InSScSe (R3m, #160)
functional: r2SCAN
electron effective mass: 0.48 electron masses

Ga3O6Sc (P-6m2, #187)
functional: PBEsol
electron effective mass: 0.24 electron masses